Within PET-MAD-S 1.6+D3(BJ) (machine-learned potential), the (001) monoclinic cesium tin chloride surface (7.7 Å film) is found to have a surface energy of 0.14 J/m2.
the (110) AuCu surface (I41/amd, No. 141) (12.0 Å film) was studied in EAM (force field), where its surface energy equals 1.64 J/m2.
the (010) RuCoNi surface (Pmm2, No. 25) (5.3 Å film) was studied in vdW-DF-cx (remark: doubtful: it includes the strain energy of another functional's geometry), where its surface energy equals 3.32 J/m2.
the (100) CaAu2Si2 surface (I4/mmm, No. 139) (10.8 Å film) was studied in PET-OMat-S (machine-learned potential), where its surface energy equals 0.81 J/m2.
Within PBEsol, the (110) surface of Fe5GaAl4 (P4/mmm) (6.0 Å film) is found to have a surface energy of 2.23 J/m2.
the (10-10) ScHf2N3 surface (P-3m1, No. 164) (11.0 Å film) was studied in HSE06 (remark: doubtful: it includes the strain energy of another functional's geometry), where its surface energy equals 3.04 J/m2.
The (100) surface of La2Mn2O3Se2 (I4/mmm) (8.1 Å film) was studied in PBEsol (remark: not the ground state), where its surface energy equals 0.83 J/m2.
the (10-10) Rb2LiTiCl6 surface (P-3m1, No. 164) (18.1 Å film) was studied in r2SCAN, where its surface energy equals 0.12 J/m2.